According to PBEsol, Os [P63/mmc] has a cohesion energy of 9.46 eV atom⁻¹. When it is measured, the cohesive energy is 787 kJ/mol (sublimation enthalpy at 298 K). At the PBEsol level, Zn [P63/mmc] shows a cohesion energy of 1.58 eV atom⁻¹. As measured, Zn (hcp, P63/mmc) has a cohesive energy of 1.35 eV per atom. At the PBEsol level, Pb [Fm3̄m] shows a cohesion energy of 3.35 eV atom⁻¹. When it is measured, the cohesive energy is 2.03 eV per atom (0 K).